DFT results

BaPb$_{3}$ [Pm$\bar{3}$m, no. 221]; SevenNet-0 (machine-learned potential); volume 34.0 Å³/atom
V2AlC MAX phase [P63/mmc], -1.2% uniaxial strain along [11-20]; PBEsol; volume 11.6 Å³/atom
ordered Ge$_{0.75}$Sn$_{0.25}$ [P$\bar{4}$m2, no. 115]; PBE; volume 26.9 Å³/atom
RuNiSi$_{2}$ [P4/mmm, no. 123], under an applied pressure of 3 GPa; r²SCAN; volume 11.5 Å³/atom
LaGeAs [I$\bar{4}$m2, no. 119]; MACE-MPA-0 (machine-learned potential); volume 24.3 Å³/atom
Al$_{2}$AsN [P4/mmm, no. 123]; PBE+D3(BJ); volume 13.5 Å³/atom
Si2CGe [P-4m2], +2% biaxial strain in the (001) plane; PET-OMAD-S (machine-learned potential); volume 15.3 Å³/atom
Cs$_{5}$Sr$_{2}$As$_{3}$ [I4/mmm, no. 139]; PBE; volume 43.4 Å³/atom